We ran r²SCAN on HgBe2Te3(010) surface (Imm2, #44) and found that its specific surface energy is 0.3 J/m^2. When the (302) surface of (BF3)(PF3) (P213, #198) is calculated with r²SCAN+rVV10, the specific surface energy is 0.0 J/m^2.